DFT results

crystal  case  theory  remark  result
bare Ge(100), with buckled dimers (p(2×2))  surface Ge atom (bonded to 3 Ge, and to C of the adsorbate; 0.4 Å below the adsorbate-free surface's top heavy atom) beside intact adsorbed hexafluorobutadiene, coverage 0.78 per nm²  HSE06 ΔSCF on r2SCAN+rVV10 geometries  its lab check passed, but had no case like this; a 3p hole stands in for the 3d one  Ge 3d5/2 core ionization energy (relative to the vacuum level of the surface with no adsorbate, calibrated using one experimental peak) 33.56 eV; XPS chemical shift of Ge 3d5/2 from the substrate component -0.26 eV
pristine copper (111) substrate  Ge atom (bonded to 4 N) of intact adsorbed Ge(NMe2)4, surface concentration Γ = 1.14 nm⁻²  r2SCAN ΔSCF on r2SCAN+rVV10 geometries  its lab check passed, but had no case like this; a 3p hole stands in for the 3d one; the hole is probably overscreened in this small cell  Ge 3d5/2 binding energy (referenced to the Fermi level, calibrated to one measured line) 31.78 eV
H/Si0.5Ge0.5(100)-(2×1) with two H per dimer, one on each atom  surface Ge atom (bonded to H and 2 Ge, and to Zn of the adsorbate; 0.1 Å above the adsorbate-free surface's top heavy atom) beside reacted ZnMe2 (split into CH3Zn (on Ge) and CH3 (on Si)), surface concentration Γ = 0.82 nm⁻²  r2SCAN ΔSCF on r2SCAN+rVV10 geometries  its lab check passed, but had no case like this; one random arrangement of the alloy; a 3p hole stands in for the 3d one; other products may be lower  Ge 3d5/2 core ionization energy (relative to the vacuum level of the surface with no adsorbate, calibrated using one experimental peak) 33.64 eV; XPS chemical shift of Ge 3d5/2 from the substrate component 0.00 eV; ΔBE_initial(Ge 3d5/2) vs. substrate peak -0.19 eV; final-state contribution to the Ge 3d5/2 core-level shift relative to the substrate peak 0.19 eV
TiN(100) (clean surface)  Ge atom (bonded to 4 Cl) of intact adsorbed GeCl4, surface concentration Γ = 0.86 nm⁻²  RPBE ΔSCF on r2SCAN+rVV10 geometries  its lab check passed, but had no case like this; partly dissociated, with a bond stretched by over 18%; a 3p hole stands in for the 3d one  Ge 3d5/2 binding energy (referenced to the Fermi level, calibrated to one measured line) 30.78 eV